{"compound": "amorphous InGaZnO4 quenched at 270 K/ps", "system": "O atom (bonded to 1 In, 1 Ga and 1 Zn; 3.92 Å from the defect) at an O vacancy holding one H (charge -1; as H on metal; the missing O was bonded to 2 In and 1 Ga; nearest metals Zn at 1.7 Å, In at 2.0 Å, In at 2.5 Å, Zn at 3.0 Å and Ga at 3.5 Å)", "method": "DFT-r2SCAN", "remark": "such values missed their lab check; a learned potential made the glass; it may ionize in a larger cell; metals trap two of the electrons, and in HSE06 such forms are almost never as stable as charge +1", "¹⁷O quadrupole coupling constant (C_Q) [MHz]": 4.20, "asymmetry parameter η of the electric field gradient tensor": 0.37}
{"compound": "amorphous In-Ga-Zn-O (In:Ga:Zn = 3:1:2)", "system": "O atom (bonded to 1 In and 3 Zn; to 2 In and 2 Zn without the defect; 2.93 Å from the defect) at interstitial H (charge -1; as H on metal; nearest metals Zn at 1.7 Å, Zn at 1.7 Å, In at 3.0 Å, In at 3.2 Å and Ga at 3.3 Å)", "method": "LAK on r2SCAN geometries", "remark": "such values missed their lab check; a learned potential made the glass; the structure isn't a minimum in HSE06; usually not the lowest form at this charge; includes a lasting rearrangement of the glass", "¹⁷O quadrupole coupling constant (C_Q) [MHz]": 3.08}